compound & symmetry & case & method & remark & result \\
\hline
monoclinic Hf$_2$Ta$_3$WC$_6$ & #5 & uniaxial strain ε = +1% along [100] & PBE & - & density of states within about 0.4 eV of the Fermi level 0.304 states/eV per atom; energy relative to the unstrained cell 1.526 meV/atom; uniaxial stress, positive in tension 4.626 GPa \\
tetragonal La$_4$PbSb$_2$ & #122 & - & SCAN & doubtful: the average over energy may be far from the value at the Fermi level itself, and can even change the other way & density of states within about 0.4 eV of the Fermi level 0.831 states/eV per atom \\
hexagonal Ta$_3$MnS$_6$ & #193 & - & PBE & - & density of states within about 0.4 eV of the Fermi level 0.460 states/eV per atom \\
rhombohedral YTaAg$_2$Cu$_8$ & #160 & (0001) biaxial strain, ε = -2% & PBE & - & density of states within about 0.4 eV of the Fermi level 0.433 states/eV per atom; energy relative to the unstrained cell 9.413 meV/atom; mean in-plane stress, positive in tension -5.151 GPa \\
Ag8SbAs3 & Amm2 & on the lattice of Cu8SbAs3 & PBE+D3 & - & density of states within about 0.4 eV of the Fermi level 0.271 states/eV per atom \\
tetragonal ordered Zr$_{0.75}$Ti$_{0.25}$N & #123 & - & PBEsol & - & density of states within about 0.4 eV of the Fermi level 0.369 states/eV per atom \\
orthorhombic Ru$_5$Pt & #59 & - & WC & - & density of states within about 0.4 eV of the Fermi level 0.954 states/eV per atom \\
orthorhombic NbMnB$_2$ & #38 & spins antiparallel between neighbouring (100) planes & PBE & - & density of states within about 0.4 eV of the Fermi level 0.532 states/eV per atom; largest spin moment on one atom 1.720 μB; energy relative to the ferromagnetic start -8.90 meV per Mn atom \\
hexagonal ordered FeSn$_{0.5}$Si$_{0.5}$ & #187 & at the lattice parameters of Fe$_2$SnGe & PBEsol & - & density of states within about 0.4 eV of the Fermi level 0.815 states/eV per atom; spin polarisation near the Fermi level -47.85 %; largest spin moment on one atom 1.531 μB \\
trigonal TaSi$_2$CGe$_2$ & #156 & (0001) biaxial strain, ε = -4.5% & PBE & - & density of states within about 0.4 eV of the Fermi level 0.404 states/eV per atom; energy relative to the unstrained cell 39.23 meV/atom; mean in-plane stress, positive in tension -7.202 GPa \\
rhombohedral Sb$_{16}$Te$_3$ & #166 & (0001) biaxial strain, ε = +1% & PBE+D3(BJ) & - & density of states within about 0.4 eV of the Fermi level 0.216 states/eV per atom; energy relative to the unstrained cell 1.643 meV/atom; mean in-plane stress, positive in tension 0.872 GPa \\
SnSi11 & C222 & -1.5% biaxial strain in the (001) plane & GFN1-xTB (tight binding) & - & density of states within about 0.4 eV of the Fermi level 0.502 states/eV per atom; energy relative to the unstrained cell 6.309 meV/atom; mean in-plane stress, positive in tension -3.945 GPa \\
orthorhombic FeGeSi & #69 & under biaxial strain of +3% in the (001) plane, other dimensions fixed & LDA & - & density of states within about 0.4 eV of the Fermi level 0.469 states/eV per atom; largest spin moment on one atom 1.373 μB \\
orthorhombic VPd$_3$ & #69 & - & PBE & - & density of states within about 0.4 eV of the Fermi level 0.892 states/eV per atom; largest spin moment on one atom 1.096 μB \\
rhombohedral RuCo & #166 & - & LDA & - & density of states within about 0.4 eV of the Fermi level 1.459 states/eV per atom; largest spin moment on one atom 1.071 μB \\
trigonal ZrTa$_3$Nb$_4$N$_8$ & #156 & under biaxial strain of +1% in the (0001) plane, other dimensions fixed & LAK & - & density of states within about 0.4 eV of the Fermi level 0.223 states/eV per atom \\
hexagonal NbMo$_3$Se$_8$ & #187 & - & PBE+D3(BJ) & - & density of states within about 0.4 eV of the Fermi level 0.218 states/eV per atom \\
GaVC2 & P3m1 & +2% biaxial strain in the (0001) plane, other dimensions held & r²SCAN & doubtful: the average over energy may be far from the value at the Fermi level itself, and can even change the other way & density of states within about 0.4 eV of the Fermi level 0.316 states/eV per atom \\
monoclinic RuCo$_2$NiSi$_8$ & #10 & (100) biaxial strain, ε = -2.4% & PBEsol & - & density of states within about 0.4 eV of the Fermi level 0.357 states/eV per atom \\
C14 YOs2 & P63/mmc & -1.5% biaxial strain in the (0001) plane & r²SCAN & - & density of states within about 0.4 eV of the Fermi level 0.774 states/eV per atom; mean in-plane stress, positive in tension -5.888 GPa \\
trigonal Au$_3$InSn$_4$ & #164 & - & r2SCAN+rVV10 & - & density of states within about 0.4 eV of the Fermi level 0.386 states/eV per atom \\
Mn5Si3-type pentaniobium trisilicide & - & at 4 gigapascals & optB88-vdW & - & density of states within about 0.4 eV of the Fermi level 0.696 states/eV per atom \\
ReMoN2O2 & Pc & at 4 GPa & PBE & - & density of states within about 0.4 eV of the Fermi level 0.312 states/eV per atom \\
trigonal ordered TaW$_{0.5}$Mo$_{0.5}$Se$_4$ & #156 & uniaxial strain ε = +1.5% along [11$\bar{2}$0] & PBE+D3(BJ) & - & density of states within about 0.4 eV of the Fermi level 0.352 states/eV per atom; energy relative to the unstrained cell 2.056 meV/atom; uniaxial stress, positive in tension 2.232 GPa \\
monoclinic Pt$_3$Ni$_4$ & #12 & ISPIN = 1 & PBEsol & doubtful & density of states within about 0.4 eV of the Fermi level 1.943 states/eV per atom \\
trigonal ScB$_2$As$_3$ & #164 & at the lattice parameters of AlB$_2$As$_3$ & LDA & - & density of states within about 0.4 eV of the Fermi level 0.537 states/eV per atom \\
ordered ReS₁.₅Se₀.₅ & P6̄m2, #187 & - & PBE+D3(BJ) & - & density of states within about 0.4 eV of the Fermi level 0.750 states/eV per atom \\
B2 MnPd & #221 & (001) biaxial strain, ε = +1.5% & SCAN & - & density of states within about 0.4 eV of the Fermi level 0.423 states/eV per atom \\
W2NbCrN4 & P3m1 & -1% biaxial strain in the (0001) plane & r²SCAN & - & density of states within about 0.4 eV of the Fermi level 0.450 states/eV per atom; energy relative to the unstrained cell 4.668 meV/atom; mean in-plane stress, positive in tension -7.848 GPa \\
orthorhombic AgGaTe$_2$ (silver gallium telluride) & #40 & - & PBE+D3(BJ) & - & density of states within about 0.4 eV of the Fermi level 0.181 states/eV per atom; energy relative to the I-42d order 49.66 meV/atom \\
LaNi2Zn & P63/mmc & +2.4% biaxial strain in the (0001) plane, other dimensions held & PBEsol & - & density of states within about 0.4 eV of the Fermi level 0.656 states/eV per atom; energy relative to the unstrained cell 12.87 meV/atom; mean in-plane stress, positive in tension 5.416 GPa \\
monoclinic TaNb$_2$W$_3$ & #6 & - & r²SCAN & - & density of states within about 0.4 eV of the Fermi level 0.684 states/eV per atom \\